{"compound": "non-crystalline Si0.81Ca0.19OxNy (N/(N+O) = 0.14)", "method": "r²SCAN+rVV10", "remark": "a learned potential made the glass", "dens. [g cm⁻³]": 2.57}
{"compound": "amorphous Fe51Co25B24", "method": "r2SCAN meta-GGA", "remark": "a learned potential made the glass", "mass density ρ_m [g cm⁻³]": 7.574, "average atomic coordination": 12.115, "average nearest-neighbor bond length [Å]": 2.429, "E_form [eV/atom]": -0.009}